First-principles data

Q: What does DFT-HSE06 give for ZnInAsTe in Pmn21?
A: The enthalpy of formation is -0.5 eV per atom.

Task: estimate the DFT-r2SCAN result for Pb2Sb2O7 in Ima2.
Answer: enthalpy of formation -1.5 eV per atom

Q: What does DFT-r2SCAN give for CsCdAuS2 in Cmme?
A: The enthalpy of formation is -0.9 eV per atom.

Task: estimate the DFT-PBEsol result for Zn2SeS in P-4m2.
Answer: enthalpy of formation -0.7 eV per atom

Q: What does r²SCAN+rVV10 give for NaSCN in No. 62?
A: The enthalpy of formation is -0.5 eV per atom.
In the lab, it shows a formation enthalpy of -170.5 kJ/mol, or -0.44178 eV/atom (298 K).

Q: What does r²SCAN+rVV10 give for Pd5Te8Se2 in No. 8?
A: The enthalpy of formation is -0.3 eV per atom.

Q: What does r²SCANh give for La2MgTiO6 in P21/c?
A: The enthalpy of formation is -3.6 eV per atom.

Task: estimate the DFT-r2SCAN result for Pt2Ca2Sb in No. 15.
Answer: enthalpy of formation -1.1 eV per atom

Task: estimate the rev-vdW-DF2 result for ScAsTe4 in No. 31 (no spin).
Answer: enthalpy of formation -0.5 eV per atom

Q: What does DFT-PBEsol give for NbZrSrBaO6 in No. 216?
A: The enthalpy of formation is -3.1 eV per atom.

Q: What does DFT-r2SCAN give for Fe2CsS3 in No. 63?
A: The enthalpy of formation is -1.0 eV per atom.

Task: estimate the r²SCAN+rVV10 result for ilmenite-type VCuO3 in No. 148.
Answer: enthalpy of formation -2.0 eV per atom